Crystal & Symmetry & Method & Result \\
\hline
Ag₂SiSeTe₂ & Cmc2₁, No. 36 & PBE0 & calculated Eg (direct) 2.094 eV \\
Rb₃K₃H₄F₂ & C2, No. 5 & HSE06 & calculated Eg (direct) 4.778 eV; hole effective mass (harmonic mean over directions) 1.524 m0 \\
InCuBe₂Te₄ & I4̄2m, No. 121 & PBEsol & calculated Eg (direct) 1.147 eV \\
Cd5BeS3Te3 & Cm & mTASK & calculated Eg (direct) 2.289 eV \\